First-principles data

crystal, symmetry, theory, r2SCAN E_ad(H2O) [eV], r2SCAN E_ad(NH3) [eV], r²SCAN relative adsorption energy ΔΔE_ads(H2O − NH3) [eV]
L12 Rh3Ta(111), "Pm-3m, #221", r2SCAN, -0.84, -1.18, 0.34